Computed values

Ga3N2As (P3m1) | DFT-PBEsol | density of states within about 0.2 eV of the Fermi level 0.138 states/eV per atom
WMoRhCo (Pmmm), at 7.5 GPa | DFT-PBEsol | density of states within about 0.2 eV of the Fermi level 0.548 states/eV per atom | mean Fermi velocity 5.972 10⁵ m/s
WReS2Se2 (No. 187), +0.8% equibiaxial strain in (11-20) | PBE+D3(BJ) | density of states within about 0.2 eV of the Fermi level 0.380 states/eV per atom | energy relative to the unstrained cell 0.878 meV/atom | mean in-plane stress, positive in tension 1.148 GPa
FeNiP2Br2 (No. 6), under 3 GPa pressure | DFT-PBEsol | density of states within about 0.2 eV of the Fermi level 0.531 states/eV per atom
TaMo5 (No. 10), +3% axial strain in the [010] direction | DFT-PBE | density of states within about 0.2 eV of the Fermi level 0.505 states/eV per atom
FeIrMn2 (No. 225), -1% axial strain in the [001] direction | DFT-PBE | density of states within about 0.2 eV of the Fermi level 0.876 states/eV per atom | mean Fermi velocity 3.199 10⁵ m/s | spin polarisation near the Fermi level 81.10 % | largest spin moment on one atom 2.658 μB | energy relative to the unstrained cell 0.364 meV/atom | uniaxial stress, positive in tension -0.913 GPa
fluorite-type LuH2 | DFT-PBEsol | density of states within about 0.2 eV of the Fermi level 0.192 states/eV per atom | mean Fermi velocity 7.190 10⁵ m/s
TaWMo2 (No. 10), +1% equibiaxial strain in (001) | DFT-r2SCAN | density of states within about 0.2 eV of the Fermi level 0.384 states/eV per atom | mean Fermi velocity 7.575 10⁵ m/s | energy relative to the unstrained cell 4.400 meV/atom | mean in-plane stress, positive in tension 4.185 GPa
PtGe3Se3Te (No. 123), uniaxial strain ∥ [110]: +2%, transverse dimensions constant | DFT-PBEsol (remark: doubtful) | density of states within about 0.2 eV of the Fermi level 0.252 states/eV per atom
RbNbF3 (No. 221) | DFT-PBEsol | density of states within about 0.2 eV of the Fermi level 1.228 states/eV per atom
Au3Ag2In2Sn3 (No. 6) | SCAN | density of states within about 0.2 eV of the Fermi level 0.382 states/eV per atom
WN (P63/mmc), -1.5% biaxial strain in the (0001) plane | DFT-PBEsol | density of states within about 0.2 eV of the Fermi level 0.306 states/eV per atom | energy relative to the unstrained cell 12.01 meV/atom | mean in-plane stress, positive in tension -13.23 GPa
Sn2GeSi (No. 160), -1% axial strain in the [0001] direction | DFT-PBEsol | density of states within about 0.2 eV of the Fermi level 0.191 states/eV per atom | energy relative to the unstrained cell 0.776 meV/atom | uniaxial stress, positive in tension -0.822 GPa
K2AuNbO4 (P-6m2) | DFT-PBEsol (remark: doubtful: the k-mesh, or the interpolation on it, may be too coarse) | density of states within about 0.2 eV of the Fermi level 0.151 states/eV per atom
Sc3Y2N5 (No. 139), fixed Sc3In2N5 cell | DFT-PBEsol | density of states within about 0.2 eV of the Fermi level 0.032 states/eV per atom
PbFe2SnO6 (No. 123), under 1.5 GPa pressure | DFT-PBE | density of states within about 0.2 eV of the Fermi level 0.368 states/eV per atom | spin polarisation near the Fermi level 4.15 % | largest spin moment on one atom 2.823 μB